DFT results

Task: estimate the rev-vdW-DF2 result for an adatom of K on free-standing monolayer 2H-MoS2 (remark: depends on the cell's size; not checked against measurements).
Answer: binding energy of the free neutral atom to the sheet (positive if bound) 1.73 eV

Task: estimate the rev-vdW-DF2 result for boron interstitial embedded in the layer of an unsupported 2H-MoTe2 monolayer (remark: not checked against measurements).
Answer: binding energy of the free neutral atom to the sheet (positive if bound) 4.78 eV